Calculated properties

gas-phase ion-pair formation e⁻ + In(NMe2) → In⁺ + NMe2⁻ + e⁻ by PBE0-D3(BJ)//ωB97X-D3(BJ) (remark: not checked against measurements) => reaction threshold energy from thermochemistry at 0 K 7.78 eV